Computed values

transition-state theory on rev-vdW-DF2//r2SCAN+rVV10 (no better than guessing on published processes) predicts that the initial uptake of (cyclopentadienyl)tris(dimethylamido)hafnium after the inhibitor trimethoxy(propyl)silane (100 Pa; a full layer wherever it stays) on clean copper (111) versus OH-terminated amorphous SiO₂ (4.1 OH/nm²) (10 Pa precursor partial pressure) (remark: this method missed its lab check on sticking probabilities; first steps on ideal surfaces, not a film's selectivity; one patch of a glass that a learned potential made; the slab has a lower form; this approach missed its lab check on selectivity; uptake on Cu(111) may be too high) has a log10 of the uptake rate ratio of Cu(111) to SiO₂ at 150 °C of -1.6, a log10 of the uptake rate ratio of Cu(111) to SiO₂ at 250 °C of -2.5 and a log10 of the uptake rate ratio of Cu(111) to SiO₂ at 350 °C of -3.1.